Computed values

CuAl2 (space group I4/mcm), interstitial F next to a vacancy of Cu, in a hole beside the vacant site by PBEsol + defect scattering theory (remark: not checked against measurements; another form has nearly the same energy) → residual resistivity in the dilute limit (averaged over directions) 7.07 μΩ cm per at.%
NbSi₂ (space group No. 180), C-vacancy pair (Cᵢ–V_Si) by PBEsol + defect scattering theory (remark: not checked against measurements) → residual resistivity in the dilute limit (averaged over directions) 43.2 μΩ cm per at.%
Al₂Sc (space group No. 227), C-vacancy pair (Cᵢ–V_Sc) by RPBE + defect scattering theory (remark: not checked against measurements; a host atom left its site as it relaxed; only metastable, as the same atoms are lower as a pair) → residual resistivity in the dilute limit 57.2 μΩ cm per at.%
Al3Zr (space group I4/mmm), interstitial O next to a vacancy of Zr, D023 structure by RPBE + defect scattering theory (remark: not checked against measurements) → residual resistivity in the dilute limit (averaged over directions) 64.1 μΩ cm per at.%
PdAl (space group No. 198), O-vacancy pair (Oᵢ–V_Al) by RPBE + defect scattering theory (remark: not checked against measurements; only metastable, as the same atoms are lower as a pair) → residual resistivity in the dilute limit 62.6 μΩ cm per at.%
Al₃Ir (space group No. 194), N-vacancy pair (Nᵢ–V_Ir) by PBEsol + defect scattering theory (remark: not checked against measurements; the lattice has imaginary phonons in one or more functionals; a host atom left its site as it relaxed; may depend on the cell's size) → residual resistivity in the dilute limit (averaged over directions) 74.7 μΩ cm per at.%
Ti₅Si₃ (space group No. 193), Cl on Si's site near Si on Ti's site, replacing one 4d Ti atom by PBEsol + defect scattering theory (remark: not checked against measurements; only the initial slope, as a whole at.% may add far less; probably only metastable against splitting into two defects) → residual resistivity in the dilute limit (averaged over directions) 91.1 μΩ cm per at.%
TiSi2 (space group Cmcm), interstitial C next to a vacancy of Ti, in a hole beside the vacant site by LAK + defect scattering theory (remark: not checked against measurements) → residual resistivity in the dilute limit (averaged over directions) 90.2 μΩ cm per at.%
Al8Mo3 (space group C2/m), added Mo atom, having taken the site of one Al, which it pushed off, cell with β = 101° by r2SCAN + defect scattering theory (remark: not checked against measurements; only the initial slope, as a whole at.% may add far less; may not be converged with the cell's size; less reliable, as a host atom has left its site) → residual resistivity in the dilute limit (averaged over directions) 10700 μΩ cm per at.%, residual resistivity in the dilute limit (along a) 7820 μΩ cm per at.%, residual resistivity in the dilute limit (along b) 14900 μΩ cm per at.%, residual resistivity in the dilute limit (along c) 9520 μΩ cm per at.%
Al₃Ti (space group No. 139), C-vacancy pair (Cᵢ–V_Al), vacancy on the 4d Al site, D022 structure by LAK + defect scattering theory (remark: not checked against measurements) → residual resistivity in the dilute limit (averaged over directions) 24.8 μΩ cm per at.%
Al₄Ca (space group No. 139), N-vacancy pair (Nᵢ–V_Ca) by RPBE + defect scattering theory (remark: not checked against measurements; probably only metastable against splitting into two defects) → residual resistivity in the dilute limit (averaged over directions) 38.2 μΩ cm per at.%
HfAl (space group No. 63), C-vacancy pair (Cᵢ–V_Al), in a hole beside the vacant site by r2SCAN + defect scattering theory (remark: not checked against measurements) → residual resistivity in the dilute limit (averaged over directions) 31.7 μΩ cm per at.%, residual resistivity in the dilute limit (along a) 13.8 μΩ cm per at.%, residual resistivity in the dilute limit (along b) 43.2 μΩ cm per at.%, residual resistivity in the dilute limit (along c) 38.0 μΩ cm per at.%
Al₃Lu (space group No. 221), C-vacancy pair (Cᵢ–V_Al) by RPBE + defect scattering theory (remark: not checked against measurements) → residual resistivity in the dilute limit 17.8 μΩ cm per at.%
LiAl (space group No. 227), N-vacancy pair (Nᵢ–V_Li), in a hole beside the vacant site by PBEsol + defect scattering theory (remark: not checked against measurements; less reliable, as a host atom has left its site) → residual resistivity in the dilute limit 48.5 μΩ cm per at.%
NiSi (space group No. 62), added Si atom, having taken the site of one Ni, which it pushed off by PBEsol + defect scattering theory (remark: not checked against measurements; less reliable, as a host atom has left its site) → residual resistivity in the dilute limit (averaged over directions) 28.1 μΩ cm per at.%
W₅Si₃ (space group No. 140), N-vacancy pair (Nᵢ–V_W), vacancy on the 16k W site, in a hole beside the vacant site by r2SCAN + defect scattering theory (remark: not checked against measurements; spin-orbit coupling would change it) → residual resistivity in the dilute limit (averaged over directions) 59.8 μΩ cm per at.%, residual resistivity in the dilute limit (along a) 59.1 μΩ cm per at.%, residual resistivity in the dilute limit (along c) 61.0 μΩ cm per at.%
Ni₂Al₃ (space group No. 164), O interstitial defect, having pushed one Ni off its site by RPBE + defect scattering theory (remark: not checked against measurements; less reliable, as a host atom has left its site) → residual resistivity in the dilute limit (averaged over directions) 29.5 μΩ cm per at.%
AuAl (space group No. 11), C at a vacancy of Au near Au on Al's site, replacing one 2e Al atom whose nearest neighbor is Au at 2.61 Å, cell with β = 92° by r2SCAN + defect scattering theory (remark: not checked against measurements; may depend on the cell's size) → residual resistivity in the dilute limit (averaged over directions) 35.7 μΩ cm per at.%, residual resistivity in the dilute limit (along a) 55.4 μΩ cm per at.%, residual resistivity in the dilute limit (along b) 33.8 μΩ cm per at.%, residual resistivity in the dilute limit (along c) 18.0 μΩ cm per at.%
CoSi₂ (space group No. 225), added Ni atom, having taken the site of one Co, which it pushed off by LAK + defect scattering theory (remark: not checked against measurements; less reliable, as a host atom has left its site) → residual resistivity in the dilute limit 7.02 μΩ cm per at.%
ZrAl (space group No. 63), Cl at a vacancy of Al near Al on Zr's site by r2SCAN + defect scattering theory (remark: not checked against measurements; may depend on the cell's size) → residual resistivity in the dilute limit (averaged over directions) 56.8 μΩ cm per at.%, residual resistivity in the dilute limit (along a) 25.0 μΩ cm per at.%, residual resistivity in the dilute limit (along b) 73.1 μΩ cm per at.%, residual resistivity in the dilute limit (along c) 72.3 μΩ cm per at.%